Calculated properties

At the RPBE//r2SCAN+rVV10 level, the etch step (*Si)3SiF + H(g) → (*Si)2SiHF + *Si• (H• breaking the Si-Si back bond) on Si(111), with one F on each top Si atom (1.15 nm² cell) (remark: not checked against measurements) shows an adsorption energy E_ads prior to reaction, with negative values for exothermic adsorption of 0.03 eV. According to HSE06-D3(BJ)//r2SCAN+rVV10, the etch step (*O)2SiF2 + CF3(g) → (*O)SiF2(CF3) + *O• (CF3• breaking the Si-O back bond, from the Si side) on a-SiO2 surface at a coverage of 4.1 F nm⁻² (initial bond lengths of one Si at the site: Si–F 1.56, 1.58 Å and Si–O 1.60, 1.61 Å, 1.61 Å bond cleaved, 1.45 nm² cell) (remark: not checked against measurements; one patch of a glass that a learned potential made; one site of one small amorphous model; the surface is metastable, as it has a lower form) has an adsorption energy ΔE_ads of the unreacted species (more negative = more strongly bound) of -0.10 eV, an energy of reaction (infinitely separated reactants to product) of 2.62 eV and a product energy relative to the separated reactants at the best site found of 2.36 eV. At the RPBE//r2SCAN+rVV10 level, the reaction GaCl3(g) → GaCl2* + Cl* (dissociative adsorption; the two halves go to opposite ends of two neighbouring dimers) at whichever two nearby dimer atoms give the lowest path (bare Ge and bare Ge) on clean Ge(001)-2×1 (2.56 nm² cell) (remark: not checked against measurements) shows an E_ads of the unreacted molecule (negative = bound) of -1.17 eV and an energy of the product at the best site found, relative to the separated reactants of -0.78 eV. At the rev-vdW-DF2//r2SCAN+rVV10 level, the reaction O-H* + SiMe3(NC4H8) → O-SiMe3* + pyrrolidine (first ligand exchange) on hydroxyl-terminated α-Al2O3(0001), 15.3 bridging OH per nm² (surface supercell of 1.37 nm²) (remark: not checked against measurements) shows an E_ads of the unreacted molecule (negative = bound) of -0.77 eV, an overall reaction energy, from separated reactants to separated products of -0.37 eV, a reaction energy ΔE, separated reactants → adsorbed products (before desorption) of -0.75 eV and an E_des (product) of 0.38 eV. According to HSE06-D3(BJ)//r2SCAN+rVV10, the reaction NH3(g) → NH2* + H* (dissociative adsorption) at the two atoms of one dimer (bare Ge and bare Ge) on adsorbate-free Si(001)-(2×1) (surface supercell of 2.36 nm²) (remark: not checked against measurements; the adsorbed state is at another site) has an E_ads of the unreacted molecule (negative = bound) of -1.62 eV. According to r2SCAN+rVV10, the etch step (*N)2(*NH)SiF + H2O(g) → (*N)2SiF(OH)···*NH2 (H2O adding across the Si-N back bond (to *NH); biaxially strained by +2%) on β-Si3N4(0001) surface with 6.0 NH2 groups and 6.0 NH groups per nm² (in-plane cell area of 1.56 nm²) (remark: not checked against measurements) has an adsorption energy ΔE_ads of the unreacted species (more negative = more strongly bound) of -0.45 eV and an energy of reaction (infinitely separated reactants to product) of 0.48 eV.